Simulation summary

[DFT (r2SCAN)] CeMgPd5P2 (P4/mmm, no. 123): mean Ce Bader volume = 18.5 Å³, mean Mg Bader volume = 5.7 Å³, mean Pd Bader volume = 18.2 Å³, mean P Bader volume = 15.5 Å³
[DFT (r2SCAN)] MgZrWO6 (P42nm, no. 102), for T = 300 K: frequency ω at which the normalized cumulative κL of 100 nm grains reaches 50% = 81 cm⁻¹, frequency ω at which the normalized cumulative κL of 100 nm grains reaches 90% = 259 cm⁻¹
[r²SCAN with HSE06 band edges] corundum (alumina), Cu_i, optimal growth conditions for forming the defect: formation energy (charge +3, Fermi level at VBM) = -2.42 eV, formation energy (charge +2, Fermi level at VBM) = -1.10 eV
[r²SCAN + spin-orbit coupling] TiNi2Pd6 (C2/m): magneto-crystalline anisotropy energy density K_MCA = 0.033 MJ/m³, magnetocrystalline anisotropy (MCA) = 0.013 meV per magnetic atom